DFT-r2SCAN predicts that cadmium silver zirconium sulfide (CdAg2ZrS4) (I-4, tetragonal) has a mass per unit volume of 4.606 g/cm3, a mean nearest-neighbor separation of 2.474 Å, a cell parameter a of 5.858 Å, a unit cell dimension c of 11.51 Å and a mean bond length between the Zr site and its 4 nearest neighbours of 2.426 Å.
r2SCAN+D3(BJ) gives In4Ga2As3PSb2 (P1, triclinic) a ΔE_mix vs. Cm In2GaAs2Sb and Cm In2GaP2Sb of -1.402 meV per atom.